DFT results

Formula	System	Theory	Remark	Result
gas-phase addition step Mo((CH₃)₃CN)2(N(CH₃)₂)2 + CH₃OH → Mo((CH₃)₃CNH)((CH₃)₃CN)(N(CH₃)₂)2(CH₃O)	-	PBE0-D3(BJ)//ωB97X-D3(BJ)	not checked against measurements	ΔH_rxn at 298 K -21.0 kJ mol⁻¹
gas-phase reaction RuCl₄ + H₂O₂ → Ru(OOH)Cl₃ + HCl	-	r2SCAN-D4//ωB97X-D3(BJ)	the same calculation in ωB97M-V missed its lab check on transition metals' reaction enthalpies; a ground state's spin is unsure	ΔH_rxn at 298 K -19.8 kJ mol⁻¹
gas-phase abstraction Ti(CH3CH(CH3)O)4 + H → Ti(CH3CH(CH2)O)(CH3CH(CH3)O)3 + H2	-	PW6B95-D3(BJ)//ωB97X-D3(BJ)	the same calculation in ωB97M-V missed its lab check on transition metals' reaction enthalpies	ΔH_rxn at 298 K -2.8 kJ mol⁻¹
the gas-phase silylation SnCl2 + SiH2Cl2 → Sn(SiHCl2)Cl + HCl	-	PW6B95-D3(BJ)//ωB97X-D3(BJ)	not checked against measurements	ΔH_rxn at 298 K 125.7 kJ mol⁻¹
gas-phase ligand-exchange reaction NbH₂Cl₃ + AlH₃ → NbH₃Cl₂ + AlH₂Cl	-	PBE0-D3(BJ)//ωB97X-D3(BJ)	not checked against measurements	ΔH_rxn at 298 K -32.0 kJ mol⁻¹
gas-phase protolysis Ni(CH2CHCH2)Cp + CH3C(O)OH → Ni(CH3C(O)O)Cp + CH3CHCH2	-	PW6B95-D3(BJ)//ωB97X-D3(BJ)	the same calculation in ωB97M-V missed its lab check on transition metals' reaction enthalpies	ΔH_rxn at 298 K -55.0 kJ mol⁻¹
gas-phase ligand-exchange reaction AlH₂(C₂H₅) + BH₃ → AlH₃ + BH₂CH₂CH₃	-	ωB97M-V//ωB97X-D3(BJ)	not checked against measurements	ΔH_rxn at 298 K -21.6 kJ mol⁻¹; Gibbs free energy of the products relative to the reactants at 100 °C and 1 bar -22.7 kJ mol⁻¹; Gibbs free energy of the products relative to the reactants at 200 °C and 1 bar -23.2 kJ mol⁻¹; Gibbs free energy of the products relative to the reactants at 300 °C and 1 bar -23.5 kJ mol⁻¹; Gibbs free energy of the products relative to the reactants at 400 °C and 1 bar -24.0 kJ mol⁻¹
oxidative addition of SiH₂Cl₂ to Rh(acac)(cod) in the gas phase, giving Rh(SiH₂Cl)(acac)(cod)Cl	acac: acetylacetonate, cod: 1,5-cyclooctadiene	r2SCAN-D4//ωB97X-D3(BJ)	the same calculation in ωB97M-V missed its lab check on transition metals' reaction enthalpies; a species has a lower, rearranged form	ΔH_rxn at 298 K 17.1 kJ mol⁻¹